Computed values

W2OF8 (No. 12), +3.6% equibiaxial strain in (001), other strain components zero; r2SCAN+rVV10; strain-induced change in total energy 2.768 meV per atom; average in-plane normal stress (+ tensile, − compressive) 0.709 GPa